Compound  Symmetry  Case  experiment  Method  Remark  Result
CaSbO3  R-3  with the lattice vectors of CaBiO3  -  PBEsol  -  50th-percentile optical transition energy 5.050 eV
Ga2BAs2Sb  P3m1  -  -  PET-OMAD-S (machine-learned potential)  -  E_f 0.0 eV atom⁻¹
La2Sc2HfZrPt4  C222  +4.5% shear strain between [100] and [001]  -  AM05  -  computed band gap 0.0 eV
VPt8  I4/mmm  -  -  PET-OMat-S (machine-learned potential)  without LO-TO splitting  highest phonon wavenumber at q = 0 (without LO–TO splitting) 182 cm-1
Pb2Ti3O8  C2/m  -  -  r²SCAN  -  E_f -2.7 eV atom⁻¹
HgZn5Se2Te4  P3m1  -  -  evGW0@r2SCAN  -  computed minimum direct band gap 0.896 eV
rhombohedral vanadium(III) oxide  -  -  ordered moment 1.2 μB (for V)  r2SCAN+SOC  -  D(E) averaged from about 0.2 eV below to about 0.2 eV above E_F 0.509 states/eV per atom; max. atomic spin moment m_s 1.906 μB; largest magnitude of the atomic orbital moment μ_L 0.030 μB
CClN  I4mm  -  -  SevenNet-0+D3(BJ) (machine-learned potential)  -  E_f 0.3 eV atom⁻¹
InB3N3Sb  P3m1  -  -  HSE06  -  computed band gap 0.0 eV
CsMg4PAs2  P4/mmm  -  -  OFR2  doubtful  average electron effective mass 0.36 m0
Sc2TiAs3  P-3m1  -  -  r²SCAN  -  E_f -1.4 eV atom⁻¹
Co2FeSi  Fm-3m  -  -  BEEF-vdW  -  mean atomic volume 11 Å³/atom
CsCl-type TiRu  -  -  -  r²SCAN  -  C44 93.60 GPa; Poisson's ratio from the Hill-averaged bulk and shear moduli 0.279; longitudinal sound velocity v_l (polycrystalline) 6.733 km/s; isotropic aggregate V_S 3.726 km/s; Debye temperature derived from elastic moduli 507.9 K
MnRu2Al3  P4/mmm  -  -  r²SCAN  -  D(E) averaged from about 0.2 eV below to about 0.2 eV above E_F 0.335 states/eV per atom; spin polarisation near the Fermi level -25.31 %; max. atomic spin moment m_s 3.437 μB
SrPbCu2As2  P-3m1  -  -  PET-MAD-S 1.6 (machine-learned potential)  -  mean atomic volume 22 Å³/atom
CaScPd2As2  P-3m1  -  -  r²SCAN  -  D(E) averaged from about 0.2 eV below to about 0.2 eV above E_F 0.396 states/eV per atom
HgZn2Te3  Imm2  -  -  PET-OMAD-S (machine-learned potential)  -  bulk modulus K 46 GPa
CrRu2Rh6  C2/m  +1.2% (001) biaxial strain  -  SevenNet-0 (machine-learned potential)  -  mean atomic volume 14 Å³/atom
GaBN2  P-4m2  +2% uniaxial strain along [110], other dimensions held  -  SCAN  doubtful: the result may have an error that comes from the set-up or the analysis  average electron effective mass 0.45 m0
Ca2HgO2I2  C2/m  -  -  MACE-MPA-0+D3(BJ) (machine-learned potential)  -  Hill-averaged shear modulus G_H 16.59 GPa; Hill-averaged Young's modulus 44.06 GPa; Poisson's ratio from the Hill-averaged bulk and shear moduli 0.328; longitudinal sound velocity v_l (polycrystalline) 3.354 km/s; isotropic aggregate V_S 1.696 km/s; Debye temperature derived from elastic moduli 198.2 K
barium fluoride (BaF2)  P63/mmc  -  -  PBEsol  -  harmonic average of the effective mass of holes over crystal directions 2.214 m0; 50th-percentile optical transition energy 12.43 eV
Ti3Mo2Al  P4/mmm  at a pressure of 12 GPa  -  optB88-vdW  -  D(E) averaged from about 0.2 eV below to about 0.2 eV above E_F 1.024 states/eV per atom
MnRu4Pb3  I4/mmm  -0.8% (001) biaxial strain  -  r²SCAN  -  total magnetic moment per atom 0.0 μB per atom
Ag2CoGeSe4  Pmn21  up-up-down-down magnetic structure  -  HISS  -  total magnetic moment per atom 0.0 μB per atom